Calculated properties

Calculations on the reaction [C11H19O2]* + Ru(tmm)(CO)3 → [C11H19O2]Ru(tmm)(CO)2* + CO (Ru(tmm)(CO)3 = tricarbonyl(trimethylenemethane)ruthenium) at a full inhibitor layer of 2,2,6,6-tetramethyl-3,5-heptanedione (enol) (bound by Hthd + OH* → C11H19O2* + H2O; 1.4 per nm²), less one molecule per cell, on amorphous SiO2 with 4.1 OH per nm² (1.45 nm² cell, gas at 10 Pa) with transition-state theory on rev-vdW-DF2//r²SCAN+rVV10 (remark: not checked against measurements; from a constrained structure, not a true saddle; one patch of a glass that a learned potential made; the final products' energy is unknown; the slab has a lower form; with estimated vibrations) yield a log10 of net reaction events per site per second at 150 °C, disregarding competing reactions of -44.1, a log10 of net reaction events per site per second at 250 °C, disregarding competing reactions of -36.0 and a log10 of net reaction events per site per second at 350 °C, disregarding competing reactions of -30.4.